Simulation summary

formula & symmetry & case & theory & remark & result \\
\hline
FeIr$_4$Zn & P4/mmm & - & PBEsol & not the ground state & compression modulus 264 GPa \\
Br$_2$INa & P6$_3$/mmc & - & PET-OMat-S (machine-learned potential) & - & arithmetic mean of the Voigt and Reuss shear moduli 3.04 GPa; Hill Young's modulus E$_H$ 8.37 GPa; elastic tensor component C$_{11}$ 11.88 GPa; elastic tensor component C$_{12}$ 6.43 GPa; elastic tensor component C$_{13}$ 10.37 GPa; elastic tensor component C$_{33}$ 45.84 GPa \\
Ba2Ir3O9 & I23 & Rb substituting for Ba, 1 in 4 & r2SCAN & - & density of states within about 0.4 eV of the Fermi energy 0.532 states/eV per atom \\
SSn & P4/m & selenium substituting for sulfur (Se$_{\mathrm{S}}$) (site 1 of 2), 1/16 substitution & LDA & - & substitutional energy 0.23 eV \\
HIOSr & P6$_3$mc & neutral iodine interstitial (I$_{\mathrm{i}}$), 32-atom supercell & HSE06 & - & maximum change in position of a host atom 2.188 Å \\
Ba$_5$O$_{15}$Ta$_4$ & P$\bar{3}$m1 & indium substituting for tantalum (In$_{\mathrm{Ta}}$) (3-fold site), 1/4 substitution & r2SCAN+rVV10 & - & substitutional energy 9.30 eV \\
AlSe$_2$Y$_4$ & P2$_1$/m & neutral aluminum monovacancy (V$_{\mathrm{Al}}$), pure-element reservoirs, 28-atom supercell & r2SCAN & - & energy of formation 1.83 eV \\
HfMoNiTi & F$\bar{4}$3m & - & HISS & - & computed bandgap 0.00 eV \\
Ge$_2$S$_2$Te & Cc & - & r2SCAN0 & - & computed largest eigenvalue gap in the neighborhood of the Fermi level 2.989 eV; computed E$_{gap}$ (HOMO-LUMO) 2.989 eV \\
Cs2AgF5 & P4/mmm & Ba substituting for Cs, 12.5% Ba & PBEsol & doubtful: the cells may be in different spin or electronic states, so their differences needn't come from the stated change & net μ$_{spin}$ per cell 5 Bohr magnetons; maximum atom-resolved spin moment 0.599 Bohr magnetons \\
(001)-oriented CoO$_4$V surface & C2/m & 5.9 Å slab & r2SCAN+rVV10 & - & maximum atom-resolved spin moment 2.467 Bohr magnetons \\
RhNi4Cu4 & I4/mmm & (001) surface, 3.5 Å film & r2SCAN & doubtful: it includes the strain energy of another functional's geometry & γ$_{surf}$ 2.03 J/m² \\